The reaction C4H10O3P* + H* → BuPO3H2 at a full inhibitor layer of butylphosphonic acid (bound by BuPO3H2 + OH* → PC4H10O3* + H2O; 3.4 per nm²) on amorphous SiO$_2$ with 4.1×10¹⁴ OH/cm² (1.45 nm² supercell) was studied in transition-state theory on r2SCAN+rVV10 (remark: this method missed its lab check on layers' densities and losses; one patch of a glass that a learned potential made; the slab has a lower form), where its forward activation energy from the Arrhenius equation at 250 °C equals 2.31 eV, its log10 of the forward pre-exponential factor (in s⁻¹) at 250 °C equals 13.7 and its log10 of the forward reaction rate constant in s⁻¹, T = 250 °C equals -8.5. The reaction PC4H11O3* → PC4H10O2* + HO* at a full inhibitor layer of butylphosphonic acid (bound by BuPO3H2 → PC4H10O3* + ½ H2; 5.4 per nm²) on bare W(110) slab (1.48 nm² supercell) was studied in transition-state theory on rev-vdW-DF2//r2SCAN+rVV10 (remark: r2SCAN+rVV10 missed its lab check on layers' densities and losses; an unconfirmed saddle; other bonds change too; the initial surface has a lower form; with estimated vibrations), where its forward activation energy from the Arrhenius equation at 250 °C equals 0.57 eV, its log10 of the forward reaction rate constant in s⁻¹, T = 250 °C equals 8.2 and its log10 of the site-normalized forward reaction rate in s⁻¹ at 250 °C, treating the reaction as irreversible equals 8.2. Within transition-state theory on optB88-vdW//r2SCAN+rVV10, the reaction C4H11OSi* + H* → C4H12OSi at a full inhibitor layer of butylsilane (bound by SiH3(nBu) + H* → SiC4H11* + H2; 2.7 per nm²) on amorphous Al$_2$O$_3$ with 7.2×10¹⁴ OH/cm² (1.11 nm² supercell) (remark: r2SCAN+rVV10 missed its lab check on layers' densities and losses; one patch of a glass that a learned potential made; the reference surface relaxed to a lower form; the slab has a lower form) is found to have a forward activation energy from the Arrhenius equation at 250 °C of 0.32 eV, a log10 of the forward reaction rate constant in s⁻¹, T = 250 °C of 9.9, a log10 of the backward rate constant (s⁻¹) at 250 °C of 12.2, an Arrhenius desorption energy E$_{des}$ of the gaseous product, T = 250 °C of 1.45 eV and a log10(k$_{des}$/s⁻¹) of the gaseous product at 250 °C of 4.7. Within transition-state theory on r2SCAN+rVV10, the reaction C4H10N* → C4H9N + H* at a full inhibitor layer of butylamine (bound by BuNH2 → C4H10N* + ½ H2; 6.1 per nm²) on bare Cu(111) slab (1.48 nm² supercell) (remark: this method missed its lab check on layers' densities and losses) is found to have a forward activation energy from the Arrhenius equation at 250 °C of 1.01 eV, a log10 of the forward pre-exponential factor (in s⁻¹) at 250 °C of 13.4, a log10 of the forward reaction rate constant in s⁻¹, T = 250 °C of 3.7, a log10 of the backward rate constant (s⁻¹) at 250 °C of 8.0, an Arrhenius desorption energy E$_{des}$ of the gaseous product, T = 250 °C of 0.82 eV and a log10 A (s⁻¹) for desorption of the gaseous product at 250 °C of 18.1. Within transition-state theory on HSE06-D3(BJ)//r2SCAN+rVV10, the reaction C6H11O* + H* → C6H12O at a full inhibitor layer of 3-hexyne (bound by hexyne + H* → C6H11*; 2.7 per nm²) on amorphous TiO2 with 4.1 OH per nm² (1.46 nm² cell) (remark: r2SCAN+rVV10 missed its lab check on layers' densities and losses; one patch of a glass that a learned potential made) is found to have a forward activation energy from the Arrhenius equation at 250 °C of 0.85 eV, a log10 of the forward reaction rate constant in s⁻¹, T = 250 °C of 4.9, a log10 of the backward rate constant (s⁻¹) at 250 °C of 12.1, an Arrhenius desorption energy E$_{des}$ of the gaseous product, T = 250 °C of 1.37 eV and a log10(k$_{des}$/s⁻¹) of the gaseous product at 250 °C of 5.6. Within transition-state theory on rev-vdW-DF2//r2SCAN+rVV10, the reaction AcOH* → AcOH at a full inhibitor layer of acetic acid (bound by AcOH + OH* → C2H3O2* + H2O; 3.9 per nm²) on amorphous Ta$_2$O$_5$ with 4.7×10¹⁴ OH/cm² (1.27 nm² supercell) (remark: r2SCAN+rVV10 missed its lab check on layers' densities and losses; an unconfirmed saddle; one patch of a glass that a learned potential made; the saddle may be that of another motion; the slab has a lower form; with estimated vibrations) is found to have a forward activation energy from the Arrhenius equation at 250 °C of 0.94 eV, a log10 of the forward reaction rate constant in s⁻¹, T = 250 °C of 4.4 and a log10 of the backward rate constant (s⁻¹) at 250 °C of 5.8. The reaction C5H7O2* + H* → Hacac at a full inhibitor layer of acetylacetone (enol) (bound by Hacac + OH* → C5H7O2* + H2O; 3.3 per nm²) on amorphous HfO$_2$ with 6.7×10¹⁴ OH/cm² (1.19 nm² supercell) was studied in transition-state theory on rev-vdW-DF2//r2SCAN+rVV10 (remark: r2SCAN+rVV10 missed its lab check on layers' densities and losses; one patch of a glass that a learned potential made), where its forward activation energy from the Arrhenius equation at 250 °C equals 1.35 eV, its log10 of the forward reaction rate constant in s⁻¹, T = 250 °C equals 0.6, its log10 of the backward rate constant (s⁻¹) at 250 °C equals 7.9, its Arrhenius desorption energy E$_{des}$ of the gaseous product, T = 250 °C equals 1.26 eV and its log10(k$_{des}$/s⁻¹) of the gaseous product at 250 °C equals 6.2. Within transition-state theory on optB88-vdW//r2SCAN+rVV10, the reaction C2H7ClNSi* + H* → C2H8ClNSi at a full inhibitor layer of dichlorodimethylsilane (bound by SiMe2Cl2 + H* → SiC2H6Cl* + HCl; 2.6 per nm²) on amorphous Si3N4 with 4.3 NH2 and 4.3 NH per nm² (1.16 nm² cell) (remark: r2SCAN+rVV10 missed its lab check on layers' densities and losses; its edge-sharing tetrahedra may be unusually reactive; one patch of a glass that a learned potential made; the products lie above the transition state; the slab has a lower form) is found to have a forward activation energy from the Arrhenius equation at 250 °C of 2.24 eV and a log10 of the forward reaction rate constant in s⁻¹, T = 250 °C of -8.5. The reaction C4H9O2* + H* → C4H10O2 at a full inhibitor layer of butanal (bound by butanal + H* → C4H9O*; 3.0 per nm²) on hydroxylated m-ZrO$_2$($\bar{1}$11) with 4.5 × 10¹⁴ bridging OH/cm² (1.33 nm² supercell) was studied in transition-state theory on rev-vdW-DF2//r2SCAN+rVV10 (remark: r2SCAN+rVV10 missed its lab check on layers' densities and losses; the reference surface relaxed to a lower form), where its forward activation energy from the Arrhenius equation at 250 °C equals 0.75 eV, its log10 of the forward reaction rate constant in s⁻¹, T = 250 °C equals 5.1, its log10 of the backward rate constant (s⁻¹) at 250 °C equals 11.3, its Arrhenius desorption energy E$_{des}$ of the gaseous product, T = 250 °C equals 1.52 eV and its log10(k$_{des}$/s⁻¹) of the gaseous product at 250 °C equals 4.0. The reaction C3H7ClSi* → C3H7* + ClSi* at a full inhibitor layer of trichloro(propyl)silane (bound by Si(nPr)Cl3 → SiC3H7Cl* + 2 Cl*; 1.3 per nm²) on bare Ru(0001) slab (1.57 nm² supercell) was studied in transition-state theory on optB88-vdW//r2SCAN+rVV10 (remark: r2SCAN+rVV10 missed its lab check on layers' densities and losses; a higher saddle may lie on the way; an unconfirmed saddle; with estimated vibrations), where its forward activation energy from the Arrhenius equation at 250 °C equals 0.77 eV, its log10 of the forward reaction rate constant in s⁻¹, T = 250 °C equals 6.0 and its log10 of the site-normalized forward reaction rate in s⁻¹ at 250 °C, treating the reaction as irreversible equals 6.0. The reaction C4H9S* → C4H8 + SH* at a full inhibitor layer of butanethiol (bound by BuSH + OH* → C4H9S* + H2O; 5.6 per nm²) on Cu$_2$O(100) slab with 5.6 bridge-bonded OH per nm² (native Cu oxide model) (1.43 nm² supercell) was studied in transition-state theory on HSE06-D3(BJ)//r2SCAN+rVV10 (remark: r2SCAN+rVV10 missed its lab check on layers' densities and losses), where its forward activation energy from the Arrhenius equation at 250 °C equals 2.81 eV, its log10 of the forward reaction rate constant in s⁻¹, T = 250 °C equals -14.1, its log10 of the backward rate constant (s⁻¹) at 250 °C equals -7.6, its Arrhenius desorption energy E$_{des}$ of the gaseous product, T = 250 °C equals 0.36 eV and its log10(k$_{des}$/s⁻¹) of the gaseous product at 250 °C equals 12.3. The reaction C4H9S* → C4H9* + S* at a full inhibitor layer of butanethiol (bound by BuSH → C4H9S* + ½ H2; 6.1 per nm²) on bare Co(0001) slab (1.47 nm² supercell) was studied in transition-state theory on optB88-vdW//r2SCAN+rVV10 (remark: r2SCAN+rVV10 missed its lab check on layers' densities and losses; other bonds change too), where its forward activation energy from the Arrhenius equation at 250 °C equals 0.87 eV, its log10 of the forward reaction rate constant in s⁻¹, T = 250 °C equals 4.8 and its log10 of the site-normalized forward reaction rate in s⁻¹ at 250 °C, treating the reaction as irreversible equals 4.8. The reaction C2H5O* + H* → EtOH at a full inhibitor layer of ethanol (bound by EtOH + OH* → C2H5O* + H2O; 3.4 per nm²) on amorphous WO$_3$ with an OH density of 4.1 nm⁻², as a model of native W oxide (1.46 nm² supercell) was studied in transition-state theory on optB88-vdW//r2SCAN+rVV10 (remark: r2SCAN+rVV10 missed its lab check on layers' densities and losses; may be too low, as electrons probably enter the slab's coarsely sampled conduction band; one patch of a glass that a learned potential made), where its forward activation energy from the Arrhenius equation at 250 °C equals 0.14 eV, its log10 of the forward reaction rate constant in s⁻¹, T = 250 °C equals 11.6, its Arrhenius desorption energy E$_{des}$ of the gaseous product, T = 250 °C equals 1.90 eV and its log10(k$_{des}$/s⁻¹) of the gaseous product at 250 °C equals 0.2. Within transition-state theory on rev-vdW-DF2//r2SCAN+rVV10, the reaction C4H10O3P* → C4H10O2P* + O* at a full inhibitor layer of butylphosphonic acid (bound by BuPO3H2 → PC4H10O3* + ½ H2; 5.9 per nm²) on bare Mo(110) slab (1.54 nm² supercell) (remark: r2SCAN+rVV10 missed its lab check on layers' densities and losses; a structure isn't fully relaxed; other bonds change too) is found to have a forward activation energy from the Arrhenius equation at 250 °C of 1.43 eV, a log10 of the forward reaction rate constant in s⁻¹, T = 250 °C of -0.3 and a log10 of the site-normalized forward reaction rate in s⁻¹ at 250 °C, treating the reaction as irreversible of -0.3.